Calculated properties

DFT (LDA) gives LiAl3In2S4Se4 [P-4] (remark: doubtful: it includes the strain energy of another functional's geometry) a mixing enthalpy with respect to P-42m LiIn5S4Se4 and P-42m LiAl5S4Se4 of 4.295 meV/atom.